DFT results

PET-OMat-S (machine-learned potential) predicts that a neutral Cd-on-Sn antisite (site 2 of 2) in PbCdSn2Se4 in P2/m (32-atom cell, from the pure elements) has a defect formation energy of -0.2 eV. HSE06 gives V2MoGe6 in C222 a density of states within about 0.4 eV of the Fermi level of 0.323 states/eV per atom. PET-OMAD-S (machine-learned potential) gives a neutral native zinc interstitial in Zn₃Al₂Sn₃N₈ in #6 (32-atom cell, from the pure elements) a defect formation energy of 0.3 eV. HSE06 predicts that HfSiC₂ in #26 has a calculated band gap of 1.0 eV. PBEsol gives a neutral native oxygen interstitial in pyrochlore Gd₂Ir₂O₇ (44-atom cell, from the pure elements) a defect formation energy of 1.6 eV. r2SCAN gives CuAsO₂ in #5 a mean distance from Cu to its 4 nearest neighbours of 2.105 Å. r2SCAN gives Ca₂AgAl₇ in #21 a density of states within about 0.4 eV of the Fermi level of 0.243 states/eV per atom. r2SCAN gives the (100) surface of Pd₄Au₅ in #139 (12.8 Å film) a mean distance to the nearest neighbour of 2.785 Å, a distance between the film's outermost nuclei of 11.35 Å and a shortest distance between two atoms of 2.753 Å. r2SCAN+rVV10 gives a neutral sulfur-site vacancy in TiPtSTe₃ in #156 (24-atom cell, from the pure elements) (remark: doubtful: it includes the strain energy of another functional's geometry) a defect formation energy of 2.7 eV. r2SCAN predicts that neutral antisite selenium on the tellurium sublattice (site 2 of 5) in Be₂Zn₄SeTe₅ in #8 (36-atom cell, from the pure elements) has a defect formation energy of -0.7 eV. PBEsol gives Li₄Si₂Se₃S₃ in #1 a mean distance from Se to its nearest neighbour of 2.223 Å. r2SCAN+rVV10 predicts that the (110) surface of Cs2RbFeF6 in Fm-3m (9.7 Å film) has a net moment of 0.5 μB/atom. AM05 gives the (110) surface of Ba₂Pt₃ in #64 (4.9 Å film) (remark: doubtful: it includes the strain energy of another functional's geometry) a surface energy of 1.1 J/m2. r2SCAN gives thallium at the gallium position in Pt₄Zn₃Ga in #12 (1 in 4) a density of states within about 0.4 eV of the Fermi level of 0.211 states/eV per atom. SOGGA gives neutral antisite gallium on the aluminum sublattice (next to 4 N) in Ga₆Al₂N₅As₃ in #1 (32-atom cell, from the pure elements) (remark: doubtful: it includes the strain energy of another functional's geometry) a defect formation energy of 1.3 eV. r2SCAN gives BaAg3In in I4mm a density of states within about 0.2 eV of the Fermi level of 0.442 states/eV per atom.